Computed values

Task: estimate the rev-vdW-DF2 result for SiBr adsorbed on Si-terminated NbSi2(10-12).
Answer: q_ads (Bader) -0.31 e, work function shift on adsorption at 1 adsorbate per 1.53 nm² 0.07 eV and highest harmonic vibrational frequency of the adsorbate 432 cm^-1

Q: What does rev-vdW-DF2 give for Ru(acac)2(CO) adsorbed on Al-terminated RuAl(100) (acac: acetylacetonate) (remark: some starts fell apart, so it may be short-lived)?
A: The q_ads (Bader) is -3.65 e, the work function shift on adsorption at 1 adsorbate per 1.61 nm² is -0.03 eV and the highest harmonic vibrational frequency of the adsorbate is 3047 cm^-1.

Task: estimate the r2SCAN+rVV10 result for AlCl3 on the bare rhenium (0001) surface (non-dissociative adsorption, θ = 0.95 nm⁻²).
Answer: adsorbate net charge from Bader analysis -0.02 e and adsorption-induced work function change -0.11 eV

Task: estimate the rev-vdW-DF2 result for Rh(CH2CHCH2)3 adsorbed on Rh(111) precovered with 5.7 NH per nm² (1.57 nm² cell).
Answer: q_ads (Bader) 0.00 e, work function change upon adsorption, ΔΦ -0.07 eV and highest harmonic vibrational frequency of the adsorbate 3118 cm^-1

Task: estimate the rev-vdW-DF2 result for CCCHCHCC on the (321) surface of molybdenum.
Answer: q_ads (Bader) -2.44 e, work function shift on adsorption at 1 adsorbate per 1.11 nm² -0.09 eV and highest harmonic vibrational frequency of the adsorbate 3078 cm^-1

Task: estimate the rev-vdW-DF2 result for SiN(CH3)2 adspecies on the Si termination of Mo5Si3(110).
Answer: q_ads (Bader) 0.08 e, work function shift on adsorption at 1 adsorbate per 1.01 nm² -0.80 eV and highest harmonic vibrational frequency of the adsorbate 3010 cm^-1

Q: What does r2SCAN+rVV10 give for HfCl4 adsorbed on Ge(100)-(2×1), with one Cl on each dimer atom (coverage 0.78 per nm², intact)?
A: The adsorbate net charge from Bader analysis is -0.03 e and the adsorbate-induced shift of the vacuum level is 0.35 eV.

Task: estimate the rev-vdW-DF2 result for tmm adsorbed on Mo/N-terminated β-Mo2N(001) (tmm: trimethylenemethane) (remark: the program warned about an electronic state).
Answer: q_ads (Bader) -0.87 e, work function shift on adsorption at 1 adsorbate per 1.08 nm² -0.14 eV and highest harmonic vibrational frequency of the adsorbate 3081 cm^-1

Q: What does rev-vdW-DF2 give for SiFCH3* on Si-terminated TiSi2(021) (C49 phase, cell with a < c < b)?
A: The q_ads (Bader) is 0.09 e, the work function shift on adsorption at 1 adsorbate per 1.36 nm² is -0.21 eV and the highest harmonic vibrational frequency of the adsorbate is 3037 cm^-1.

Q: What does r2SCAN+rVV10 give for the NO + bare siloxane-terminated α-quartz SiO2(0001) system (non-dissociative adsorption, θ = 0.70 nm⁻²)?
A: The adsorbate net charge from Bader analysis is 0.00 e, the adsorbate-induced shift of the vacuum level is 0.02 eV and the absolute Hirshfeld spin moment of the adsorbate is 0.99 μB.

Task: estimate the rev-vdW-DF2 result for Cp adsorbed on Co(0001).
Answer: q_ads (Bader) -0.46 e, work function shift on adsorption at 1 adsorbate per 0.85 nm² -0.98 eV and highest harmonic vibrational frequency of the adsorbate 3083 cm^-1

Q: What does r2SCAN+rVV10 give for SiCl4 adsorbed on an amorphous Al2O3 surface carrying 7.2 F per nm² (non-dissociative adsorption, θ = 0.90 nm⁻²) (remark: one small patch, and a learned potential made the glass; the surface is metastable, as it has a lower form)?
A: The adsorbate net charge from Bader analysis is 0.03 e and the adsorbate-induced shift of the vacuum level is -0.57 eV.

Task: estimate the rev-vdW-DF2 result for the cyclic surface species cyclo[CH2CH2CH2CH2CH] on the mixed aluminum/scandium-terminated Al3Sc(111) face.
Answer: q_ads (Bader) -0.74 e, work function shift on adsorption at 1 adsorbate per 1.16 nm² -0.50 eV and highest harmonic vibrational frequency of the adsorbate 3003 cm^-1

Q: What does rev-vdW-DF2 give for CH2CHC on Si-terminated hexagonal MoSi2(10-11)?
A: The q_ads (Bader) is -1.94 e, the work function shift on adsorption at 1 adsorbate per 1.07 nm² is -0.51 eV and the highest harmonic vibrational frequency of the adsorbate is 3006 cm^-1.

Q: What does r2SCAN+rVV10 give for bis(N,N'-diisopropylacetamidinato)nickel adsorbed on bare NiSi(010), in the setting Pnma, whose b is the shortest axis (non-dissociative adsorption, θ = 0.44 nm⁻²) (remark: partly dissociated, with a bond stretched by over 18%; the thin slab distorts; the surface is metastable, as it has a lower form)?
A: The adsorbate net charge from Bader analysis is -0.82 e, the adsorption-induced work function change is -1.36 eV and the absolute Hirshfeld spin moment of the adsorbate is 1.19 μB.

Task: estimate the r2SCAN+rVV10 result for W(CO)6 precursor or reactant on a fluorinated monoclinic HfO2(-111) surface with 18.3 fluorine atoms per nm² (non-dissociative adsorption, θ = 0.76 nm⁻²) (remark: the surface is metastable, as it has a lower form; a bond of the surface opens).
Answer: adsorbate net charge from Bader analysis 0.06 e and adsorbate-induced shift of the vacuum level -0.55 eV

Q: What does r2SCAN+rVV10 give for N2 adsorbed on freestanding graphene (non-dissociative adsorption, θ = 0.77 nm⁻²)?
A: The adsorbate net charge from Bader analysis is -0.01 e and the adsorption-induced work function change is 0.01 eV.

Task: estimate the r2SCAN+rVV10 result for Zr(NEtMe)4 adsorbed on fluorinated monoclinic ZrO2(-111), with 18.0 F per nm² (non-dissociative adsorption, θ = 0.75 nm⁻²) (remark: the surface is metastable, as it has a lower form; a bond of the surface opens).
Answer: adsorbate net charge from Bader analysis 0.39 e and adsorbate-induced shift of the vacuum level -2.23 eV

Task: estimate the r2SCAN+rVV10 result for atomic Cl adsorbed on bare cubic TaN(100), distorted (adsorbate loading of 0.65 per nm²) (remark: the thin slab distorts; the surface is metastable, as it has a lower form).
Answer: adsorbate net charge from Bader analysis -0.68 e, adsorption-induced work function change 0.43 eV and absolute Hirshfeld spin moment of the adsorbate 0.00 μB

Q: What does rev-vdW-DF2 give for Ru(10-15)-adsorbed Ru(CH3C(CH2)C(CH2)CH2)(CO)3 (remark: some starts fell apart, so it may be short-lived)?
A: The q_ads (Bader) is -1.51 e, the work function shift on adsorption at 1 adsorbate per 1.69 nm² is -0.22 eV and the highest harmonic vibrational frequency of the adsorbate is 3106 cm^-1.

Q: What does r2SCAN+rVV10 give for MoOCl4 adsorbed on bare anatase TiO2(101) (coverage 0.86 per nm², intact) (remark: partly dissociated, with a bond stretched by over 18%; at best metastable, as a reacted form is lower in r2SCAN+rVV10)?
A: The adsorbate net charge from Bader analysis is -0.18 e and the adsorbate-induced shift of the vacuum level is 0.52 eV.

Task: estimate the r2SCAN+rVV10 result for atomic fluorine adsorbate on unpassivated AlN(10-10) (adsorbate loading of 1.08 per nm²).
Answer: adsorbate net charge from Bader analysis -0.89 e, adsorbate-induced shift of the vacuum level 0.62 eV and absolute Hirshfeld spin moment of the adsorbate 0.01 μB

Task: estimate the rev-vdW-DF2 result for AlCl2 adsorbed on Al/Rh-terminated RhAl(110).
Answer: q_ads (Bader) 0.35 e, work function shift on adsorption at 1 adsorbate per 1.01 nm² 0.54 eV and highest harmonic vibrational frequency of the adsorbate 518 cm^-1

Q: What does r2SCAN+rVV10 give for Ta(NMe2)5 adsorbed on bare TiN(100) (non-dissociative adsorption, θ = 0.86 nm⁻²)?
A: The adsorbate net charge from Bader analysis is -0.59 e and the adsorption-induced work function change is -0.21 eV.